Simulation summary

[r2SCAN on r2SCAN+rVV10 geometries] Ir(111), with a quarter layer of O in fcc hollows (2×2), C atom (in C7H9Ru; bonded to H, 2 C and Ru; one of 4 alike) of the adsorbed product of the step Ru(EtCp)2 → Ru(EtCp)* + EtCp*, coverage 0.98 per nm² (remark: the product may have lower forms): initial-state Bader charge of C (no core hole) = -0.11 e, QTAIM charge of C in the presence of the core hole, including the hole's charge = -1.24 e, Bader electrons gained by the adsorbate upon core-hole creation (overestimates the charge transfer) = 0.84, range of initial-state C 1s core-level shifts among like atoms (max − min) = 0.15 eV
[PBEsol on HSE06 geometries] monoclinic hafnium oxide (No. 14), S_O-Cu_i pair, charge 0, spin 1/2, on the O site with 3 Hf at a mean 2.08 Å, about C1 symmetry, nucleus: Hf with 7 O at 2.03 to 2.29 Å, 4.4 Å from the atom with the most spin (remark: this charge is never the stable one): spin-up minus spin-down electron count in the atom's Voronoi cell = 0.024 electrons
[RPBE on rescaled r2SCAN geometries] OsAl (No. 221), I_i defect, I takes a site of Al and pushes that atom out, under 1 bar each of HI and H2, if no compound forms (remark: not checked against measurements; the lowest interstitial has a host atom off its site, which may take a high barrier to reach; the small cell strains the interstitial, raising its energy): log10 of the equilibrium concentration of dissolved I in atoms per host atom at 100 °C = -143.6, log10 of the equilibrium concentration of dissolved I in atoms per host atom at 400 °C = -81.8, log10 of the equilibrium concentration of dissolved I in atoms per host atom at 800 °C = -53.1
[rev-vdW-DF2//r2SCAN+rVV10] hydroxylated α-cristobalite SiO2(101) with 4.9 single silanols per nm², reaction O-AlMeCl* + O3 → O-AlCl(OOOMe)* (oxidant's insertion; following O-H* + AlMe2Cl → O-AlMeCl* + CH4; the grafted Al is bonded to one O and one OH of the surface), 1.63 nm² cell (remark: not checked against measurements): adsorption energy prior to reaction, negative for binding = -0.24 eV, energy of reaction, from isolated reactants to product = -3.20 eV
[RPBE on r2SCAN geometries] tantalum carbide (No. 225), vanadium dopant on a Ta site: local magnetic moment on V = 0.37 μ_B
[HSE06] ZrSiO4 (I41/amd), F on O's site next to La on Zr's site, charge +1, spin 1/2, about C1 symmetry, nucleus: F with 1 Si at 1.65 Å, 1 La at 2.41 Å and 1 Zr at 2.48 Å, part of the defect, 5.44 Å from the atom with the most spin (remark: the defect's images may have set the spin's place; in a test radical the isotropic part was over 25% off the all-electron value): smallest-magnitude principal value of the ¹⁹F hyperfine tensor = -0.45 MHz, intermediate-magnitude principal value of the ¹⁹F hyperfine tensor = -0.59 MHz, largest-magnitude principal value of the ¹⁹F hyperfine tensor = 0.73 MHz, core-polarisation correction to a_iso(¹⁹F) = 0.01 MHz
[rev-vdW-DF2] subsurface interstitial O in stepped Ru(10-15), the most weakly bound atom of an adsorbed layer of 4.9 O atoms/nm² (5 per cell), with the others left on the surface, most stable site up to 2.15 Å deep (remark: this method missed its lab check on pure metals): energy relative to the adsorbed state O* = 2.12 eV
[HSE06 on r2SCAN+rVV10 geometries] m-phase (P21/c) ZrO2 containing 12.5 at.% Al on a cation basis and compensating V_O on 3.12% of the O sites, with Al successively filling adjacent cation planes parallel to (001) of the polar phase, stress-free, Zr28Al4O62 cell (remark: not checked against measurements; the polar phase is strongly distorted; the monoclinic phase is strongly distorted): highest occupied level relative to that of the polar Pca2_1 phase, aligned at the anions = -0.12 eV, anion-aligned conduction band edge, with the polar Pca21 phase's conduction band edge as zero = 0.03 eV
[transition-state theory on rev-vdW-DF2//r2SCAN+rVV10] OH- and H-passivated Si(100)-2×1 with one of each per dimer, lined up on opposite sides of the dimer row, reaction O-H* + Si2Cl6 → O-Si(SiCl3)Cl2* + HCl (first ligand exchange; SiCl3 = trichlorosilyl), 1.18 nm² cell (remark: r2SCAN+rVV10 missed its lab check on barriers; a higher saddle may lie on the way; a lower path may exist): log_10 r for barrier crossing from the gas phase (r in s⁻¹ per unoccupied site, p = 1 Torr, T = 100 °C) = 0.6, log_10 r for barrier crossing from the gas phase (r in s⁻¹ per unoccupied site, p = 1 Torr, T = 200 °C) = 0.3, log_10 r for barrier crossing from the gas phase (r in s⁻¹ per unoccupied site, p = 1 Torr, T = 300 °C) = 0.1, log_10 r for barrier crossing from the gas phase (r in s⁻¹ per unoccupied site, p = 1 Torr, T = 400 °C) = 0.0, common logarithm of the rate coefficient in s⁻¹ for reaction from the adsorbed state at T = 100 °C = 6.2, common logarithm of the rate coefficient in s⁻¹ for reaction from the adsorbed state at T = 200 °C = 7.4
[HSE06 on r2SCAN geometries] amorphous Ga-Zn oxide (Ga:Zn = 1:2), Zn atom (neighbours O at 1.98, 2.09 and 2.10 Å; H at 1.75 Å; nearest metal Ga at 2.74 Å; 1.68 Å from the defect) at an O vacancy holding one H (charge 0; as H on metal; the missing O was bonded to 2 Ga and 1 Zn; nearest metals Zn at 1.7 Å, Ga at 2.1 Å, Ga at 2.1 Å, Ga at 3.4 Å and Zn at 3.4 Å) (remark: not checked against measurements; a learned potential made the glass; it may ionize in a larger cell; the isotropic part lacks core polarization; this form is never the stable one in HSE06): isotropic HFCC of ⁶⁷Zn = 47.8 MHz, ⁶⁷Zn hyperfine principal value (smallest in magnitude) = 42.4 MHz, zinc-67 principal hyperfine parameter A of intermediate magnitude = 44.5 MHz, largest-magnitude principal component of the zinc-67 hyperfine interaction = 56.6 MHz
[RPBE//r2SCAN+rVV10] 2×2 In adatom structure of clean InN(0001), reaction Si2H6(g) → SiH3* + SiH3* (dissociative adsorption; SiH3 goes to the In adatom and SiH3 to the In rest atom) at an adatom and the nearest rest atom (bare In and bare In), 1.30 nm² cell (remark: r2SCAN+rVV10 missed its lab check on barriers; a lower path may exist; its electronic state is in doubt; the surface has already gained unpaired spins): forward reaction barrier from the adsorbed state = 0.94 eV, overall reaction barrier, maximum energy rise from any state to a subsequent state = 1.06 eV
[r2SCAN] La atom inserted into amorphous Ir45Ta55, relaxed from the largest voids, mean over sites (remark: this method missed its lab check; a learned potential made the glass; other atoms move most in some hops; some hops end in hardly any well; single hops understate the barrier to diffusion): minimum single-hop barrier = 2.24 eV
[scalar-relativistic CCSD(T)] pair of neutral Lu and Re atoms in vacuum, lowest electronic state found, relative to the separate atoms (remark: not checked against measurements; lacks spin-orbit coupling, which matters here): pair potential V(r) at r = 1.8 Å = 3.432 eV
[r2SCAN] amorphous In-Zn oxide (In:Zn = 5:1), In atom (bonded to 5 O; 2.70 Å from the defect) at an O vacancy with one H 2.3 Å away (charge -1; as H on metal; the missing O was bonded to 1 In and 2 Zn; the metals nearest to the vacant site are Zn at 1.5 Å, Zn at 1.6 Å, In at 1.8 Å, In at 3.0 Å and In at 3.7 Å) (remark: not checked against measurements; a learned potential made the glass; it may ionize in a larger cell; metals trap two of the electrons, and in HSE06 such forms are almost never as stable as charge +1; without the cell's charged background, about 0.2 eV higher per unit of positive charge; with the core hole its sign may differ): initial-state ΔBE(In 1s) vs. the In mean in the defect-free film = 0.25 eV, initial-state ΔBE(In 1s) vs. the same atom without the defect = -0.05 eV
[HSE06] monoclinic ZrO2 (P21/c), Cu on Zr's site, net spin 1 μB at charge -2 and 0 μB at charge -3: mass-weighted displacement ΔQ between charge states -2 and -3 = 2.38 amu^½ Å, largest shift in atomic position between the relaxed -2 and -3 charge states = 0.29 angstrom
[PBE0-D3(BJ)/SMD//B3LYP-D4] oxidative attack of HOCl on the Si–Ge bond of the SiH2(GeH3)–GeH3 cluster model of SiGe in water, 3 further explicit waters, etchant at 1 mol/L, one-step oxidation (remark: this method missed its lab check; the change with temperature is unreliable; only the oxidant's O transfer was searched, and its Cl transfer may be much faster; ωB97M-V's barriers for Ge and SiGe are far above those from measured etch rates): log10 k (Eyring, per bond, k in s⁻¹, 80 °C, 1 M etchant) = -1.7